Computed values

According to r2SCAN+rVV10, the reaction [C7H5O2]* + MoO2Cl2 → Cl* + [C7H5O2]MoO2Cl at a full inhibitor layer of benzoic acid (bound by PhCOOH + NH2* → C7H5O2* + NH3; 4.3 per nm²), less one molecule per cell, on amorphous Si3N4 with 4.3 NH2 and 4.3 NH per nm² (1.16 nm² cell) (remark: not checked against measurements; its edge-sharing tetrahedra may be unusually reactive; one patch of a glass that a learned potential made; the slab has a lower form) has a reaction energy between isolated reactants and isolated products of 0.54 eV.

At the RPBE//rev-vdW-DF2 level, CH3CH(CH3)NC(CH3)NC(CH3)2O* → CH3CH(CH3)NC(CH3)NC(CH3)CH3* + O* on Cu(111) (remark: not checked against measurements) shows a reaction energy E_rxn, non-interacting separate adsorbates of 0.94 eV.

According to rev-vdW-DF2, H atom transfer from adsorbed CHNH to the Al-terminated RuAl(100) surface, leaving HCN* (remark: not checked against measurements) has a reaction energy E_rxn, non-interacting separate adsorbates of 0.34 eV.

At the optB88-vdW//r2SCAN+rVV10 level, the reaction SiMe3(NMe2) → SiMe3* + NMe2* (SiMe3(NMe2) = (dimethylamino)trimethylsilane) on bare molybdenum(110) (simulation cell cross-section 1.12 nm²) (remark: not checked against measurements) shows an E(adsorbed products) − E(separated reactants) of -2.08 eV.

According to r2SCAN+rVV10, the reaction O-H* + O-Mg(C5H5)* → (O)2Mg* + CpH (later ligand exchange; following O-H* + MgCp2 → O-Mg(C5H5)* + CpH; the grafted Mg is bonded to one O and two OH of the surface) on hydroxylated MgO(111), with 13.1 bridging OH per nm² (0.91 nm² cell) (remark: not checked against measurements) has an E_rxn to fully separated products of 2.71 eV.

According to RPBE//rev-vdW-DF2, the formation of Ta* and cyclo[CCHCHCHCH]* from Ta(cyclo[CCHCHCHCH])* on the Al3Ta(110) surface terminated by Al atoms (remark: this method puts whole depositions too far uphill) has a reaction energy E_rxn, non-interacting separate adsorbates of 2.10 eV.

At the rev-vdW-DF2//r2SCAN+rVV10 level, the reaction [C4H4S]* + Ru(tmm)(CO)3 → [C4H4S]Ru(tmm)(CO)2* + CO (Ru(tmm)(CO)3 = tricarbonyl(trimethylenemethane)ruthenium) at a full inhibitor layer of thiophene (bound by thiophene → C4H4S*; 2.5 per nm²), less one molecule per cell, on bare ruthenium(0001) (simulation cell cross-section 1.57 nm²) (remark: not checked against measurements; other bonds change too) shows an E(adsorbed products) − E(separated reactants) of -2.41 eV and a reaction energy between isolated reactants and isolated products of -1.17 eV.

According to r2SCAN+rVV10//rev-vdW-DF2, the CH3O* → HCHO* + H* step on the Si-terminated RhSi(011) slab (MnP prototype, axes b < a < c) (remark: not checked against measurements) has a reaction energy E_rxn, non-interacting separate adsorbates of 0.57 eV.

According to optB88-vdW//rev-vdW-DF2, CH2CH2I* → C2H4* + I* on Ir(111) (remark: not checked against measurements) has a reaction energy E_rxn, non-interacting separate adsorbates of -1.37 eV.

At the RPBE//r2SCAN+rVV10 level, the reaction AsH2C(CH3)3(g) → AsHC(CH3)3* + H* (dissociative adsorption) at two top atoms that surface each other across a trough (bare Si and bare Si) on otherwise H-covered Si(110) (1.25 nm² cell) (remark: not checked against measurements) shows an energy of reaction, from isolated reactants to product of -1.76 eV.

According to rev-vdW-DF2, the reaction cyclo[C(CH2CH3)CH2CH2CH2CH]* → cyclo[C(CH2CH3)CH2CH2CHCH]* + H* on Si-terminated NiSi2(111) (remark: not checked against measurements) has a reaction energy E_rxn, non-interacting separate adsorbates of 0.08 eV.

According to r2SCAN on r2SCAN+rVV10 geometries, the reaction B-N + H2O → B-OH + H-N of one molecule with one B-N bond in amorphous SiBCN with 8% H (modelled as Si28B24N54C8H10) (mean over 3 typical bonds) (remark: the same calculation in r2SCAN+rVV10 missed its lab check on reaction energies; the glass is a bond-switching model; this glass's gap and easiest reactions may be those of defects; many such bonds gave no path; at some sites the attacked bond doesn't fully break) has a reaction energy relative to the gas-phase molecule and the pristine glass (negative = exothermic) of -0.17 eV.

At the rev-vdW-DF2 level, Ti(CH3)I3(a) + H(a) → TiI3(a) + CH4(a) on Al3Ti(110) (Al-terminated) (remark: this method puts whole depositions too far uphill) shows a reaction energy E_rxn, non-interacting separate adsorbates of -0.40 eV.

At the rev-vdW-DF2 level, CHCCHCO* → CHCCHC* + O* on Rh(111) (remark: not checked against measurements) shows a reaction energy E_rxn, non-interacting separate adsorbates of 0.13 eV.

According to rev-vdW-DF2//r2SCAN+rVV10, the reaction Ru(tmm)(CO)3 → C7H5O3Ru* + H* (by C-H scission; Ru(tmm)(CO)3 = tricarbonyl(trimethylenemethane)ruthenium) at a full inhibitor layer of butanethiol (bound by BuSH → C4H9S* + ½ H2; 6.1 per nm²), less one molecule per cell, on bare Co(0001) (1.47 nm² cell) (remark: not checked against measurements) has an E(adsorbed products) − E(separated reactants) of 1.09 eV.

At the optB88-vdW//rev-vdW-DF2 level, the dissociation of adsorbed CpH into adsorbed Cp and H on Co/Si-terminated CoSi(100) (remark: not checked against measurements) shows a reaction energy E_rxn, non-interacting separate adsorbates of 0.10 eV.

At the r2SCAN+rVV10//rev-vdW-DF2 level, CH3CH(CH3)NCH* → CH3CH(CH3)NC* + H* on Ni(111) (remark: not checked against measurements) shows a reaction energy E_rxn, non-interacting separate adsorbates of -0.02 eV.

According to r2SCAN+rVV10//rev-vdW-DF2, the formation of SiHN(C(CH3)(NCH(CH3)2))(CH(CH3)2)* and H* from SiH2N(C(CH3)(NCH(CH3)2))(CH(CH3)2)* on the NiSi(111) surface terminated by Ni and Si atoms (remark: not checked against measurements; the surface itself rearranges) has a reaction energy E_rxn, non-interacting separate adsorbates of -0.83 eV.

According to rev-vdW-DF2//r2SCAN+rVV10, the reaction O-H* + MoO2Cl2 → O-MoO2Cl* + HCl at a full inhibitor layer of butylphosphonic acid (bound by BuPO3H2 + OH* → PC4H10O3* + H2O; 3.4 per nm²), less one molecule per cell, on OH-terminated a-MoO3 (4.1 OH/nm²) as a model for molybdenum native oxide (simulation cell cross-section 1.46 nm²) (remark: not checked against measurements; one patch of a glass that a learned potential made; the reference layer relaxed to a lower form) has a reaction energy between isolated reactants and isolated products of 0.23 eV.

According to optB88-vdW//rev-vdW-DF2, H atom transfer from adsorbed SiHCH3 to the Si-terminated CoSi2(111) surface, leaving SiCH3* (remark: not checked against measurements) has a reaction energy E_rxn, non-interacting separate adsorbates of -0.06 eV.

According to rev-vdW-DF2, the reaction MoF6* + Si* → MoF5* + SiF* on Si-terminated tetragonal MoSi2(112) (remark: this method puts whole depositions too far uphill; the surface itself rearranges) has a reaction energy E_rxn, non-interacting separate adsorbates of -0.57 eV.

According to ωB97M-V//r2SCAN+rVV10, the reaction [C5H7O2]* + Hf(MeCp)2Me(OMe) → Me* + [C5H7O2]Hf(MeCp)2(OMe)* (Hf(MeCp)2Me(OMe) = methoxo(methyl)bis(methylcyclopentadienyl)hafnium) at a full inhibitor layer of acetylacetone (enol) (bound by Hacac + OH* → C5H7O2* + H2O; 3.3 per nm²), less one molecule per cell, on amorphous HfO2 with 6.7×10¹⁴ OH/cm² (simulation cell cross-section 1.19 nm²) (remark: not checked against measurements; a product has no bond to the surface, and might desorb; one patch of a glass that a learned potential made) has an E(adsorbed products) − E(separated reactants) of 0.24 eV.

According to r2SCAN+rVV10//rev-vdW-DF2, the loss of one H atom from adsorbed CH3NCH2 to the N/Ti-terminated TiN(100) surface, leaving CH2NCH2* and H* (remark: not checked against measurements) has a reaction energy E_rxn, non-interacting separate adsorbates of 0.63 eV.

At the r2SCAN+rVV10//rev-vdW-DF2 level, the reaction W(Cp)* → W(cyclo[CCHCHCHCH])* + H* on W(110) (remark: this method puts whole depositions too far uphill) shows a reaction energy E_rxn, non-interacting separate adsorbates of -0.48 eV.